Computed values

Crystal, System, Functional, Remark, Result
bare Ru(0001), "surface Ru atom (bonded to 9 Ru, and to C of the adsorbate; level with the adsorbate-free surface's top heavy atom; one of 3 alike) beside the adsorbed product of the step GaMe3 → GaMe2* + Me*, coverage 0.99 per nm²", r2SCAN ΔSCF on r2SCAN+rVV10 geometries, "its lab check passed, but had no case like this; the product may have lower forms", "binding energy of the Ru 3d5/2 photoemission line (zero at the Fermi level, calibrated using one measured line) 279.78 eV; ruthenium 3d5/2 core-electron binding energy shift (ΔCEBE) from the same level in the substrate -0.21 eV; Ru 3d5/2 XPS shift due to initial-state effects, measured from the substrate's own peak -0.16 eV; Ru 3d5/2 XPS shift due to final-state effects, measured from the substrate's own peak -0.05 eV"
clean (110)-oriented RuAl surface, "surface Ru atom (bonded to 6 Al and 4 Ru, and to O and C of the adsorbate; 0.1 Å above the adsorbate-free surface's top heavy atom; one of 3 alike) beside intact adsorbed tricarbonyl(1,3-cyclohexadiene)ruthenium, areal coverage of 1.00 per square nanometer", r2SCAN ΔSCF on r2SCAN+rVV10 geometries, "its lab check passed, but had no case like this; its calibration, in a metal, may not carry over", "binding energy of the Ru 3d5/2 photoemission line (zero at the Fermi level, calibrated using one measured line) 278.94 eV"